Calculated properties

1. tetragonal Cu₃In₃SiSe₈ in P-4, no. 81: r2SCAN+rVV10 shifted to the HSE06 gap ordinary-ray index of refraction at a wavelength of 589 nm 3.16, c-axis refractive index at 589 nm 3.12
2. rhombohedral Ni₂AuGe₄ in R-3m, no. 166: r²SCAN N_3d(EF) of Ni in states/(eV·Ni atom) 0.36, N_5d(EF) of Au in states/(eV·Au atom) 0.12, N_4s(EF) of Ge in states/(eV·Ge atom) 0.074, N_4p(EF) of Ge in states/(eV·Ge atom) 0.24
3. monoclinic NiCrTe₂ in P2₁/c, no. 14: r2SCAN+rVV10 magnitude of the Cr quadrupole coupling constant 4.54 MHz, highest zero-field quadrupole resonance frequency of the Cr nuclei 2.36 MHz
4. monoclinic LaAcTh₂Sb₄ in P2/m, no. 10: r2SCAN+rVV10 closest Th–Sb contact distance 3.17 Å, closest La–Sb contact distance 3.28 Å, closest Ac–Sb contact distance 3.32 Å
5. C11H15Cl2NO2 in P21: r2SCAN+rVV10 electron effective mass m* 7.20 mₑ
6. orthorhombic Y₃Co₂ in Cmmm, no. 65: r²SCAN net magnetic moment μ 0.00 μB per atom
7. cubic YRh₄Ag in F-43m, no. 216: r²SCAN yttrium 4d occupation number per atom 2.0, occupied Y 4d band center relative to the Fermi level -2.39 eV, rhodium 4d occupation number per atom 8.3, occupied Rh 4d band center relative to the Fermi level -2.33 eV, silver 4d occupation number per atom 9.8, occupied Ag 4d band center relative to the Fermi level -4.21 eV
8. monoclinic NaFe₃(SO₄)₂(OH)₆ in C2, no. 5: r2SCAN+U shifted to the HSE06 gap threshold energy for direct absorption of 1 per micrometer 3.69 eV, computed absorption onset relative to the band gap 0.05 eV, threshold energy for direct absorption of 10 per micrometer 4.35 eV, direct optical absorption coefficient α at λ = 589 nm 0.00 per μm, limiting efficiency of a 0.5-micrometre-thick solar cell based on the direct absorption spectrum 0.6 %
9. CaNi2SiAs in I4mm: r²SCAN Ca-site Vzz -0.54 ×10²¹ V/m², ηQ(Ca) 0.00, magnitude of the Ca quadrupole coupling constant 0.537 MHz, highest zero-field quadrupole resonance frequency of the Ca nuclei 0.115 MHz, Ni-site Vzz -1.07 ×10²¹ V/m², ηQ(Ni) 0.41
10. monoclinic Ho₃Cu₄Sn₄ in C2/m, no. 12: r²SCAN ε2 at 0.5 eV excluding the intraband (Drude) term 29, ε2 at 0.75 eV excluding the intraband (Drude) term 22, ε2 at 1 eV excluding the intraband (Drude) term 18, ε2 at 1.25 eV excluding the intraband (Drude) term 17, ε2 at 1.5 eV excluding the intraband (Drude) term 24, ε2 at 2 eV excluding the intraband (Drude) term 17
11. cubic Cs₂LiAcCl₆ in Fm-3m, no. 225: r2SCAN+rVV10 electron density-of-states effective mass 1.2 mₑ, electron effective density of states (Nc) at room temperature 3.1e+19 per cm³, energy difference between the first and second conduction bands 0.00 eV, hole effective mass 2.5 mₑ, mh* (DOS) 9.7 mₑ, effective density of states in the valence band at room temperature 7.6e+20 per cm³
12. NH4Zn4(NH3)(PO4)3 in P-1: r²SCAN formation energy per atom -1.62 eV/atom
13. orthorhombic Mg₅Pd₆Si in Cmmm, no. 65: r²SCAN palladium 4d occupation number per atom 9.6, occupied Pd 4d band center relative to the Fermi level -3.45 eV, silicon 3p occupation number per atom 3.2, occupied Si 3p band center relative to the Fermi level -4.02 eV
14. triclinic C₉H₁₁BrN₂O₃ in P-1, no. 2: r2SCAN+rVV10 energy above the hull (EAH) 230 meV atom⁻¹, atomization energy per atom 4.72 eV/atom, calculated density 1.83 g cm⁻³
15. orthorhombic Rb₂MgBrCl₃ in Immm, no. 71: r2SCAN+SOC band gap Eg including spin-orbit coupling (r2SCAN) 5.22 eV
16. orthorhombic Tm₃Pt in Pnma, no. 62: r²SCAN (remark: 4f levels left out) electronic density of states N(EF) with SO coupling 0.96 per eV per atom